DFT results

Nb2Ta8C5 [P-1, no. 2], neutral vacancy on the Ta sublattice (V_{Ta}) (site 2 of 4), 30-atom cell, chemical potentials of the pure elements | rev-vdW-DF2 (remark: doubtful: it includes the strain energy of another functional's geometry) | energy of formation 5.45 eV
Rh3MnSc2(100) surface [Cmmm, no. 65], d_slab = 6.5 Å | r2SCAN | specific surface energy 1.93 J/m²